Nb4Au2TlCN (R3m), (0001) surface, sites: 1
functional: RPA, on RPBE's structures
RPA adsorption energy of OH: 0.23 eV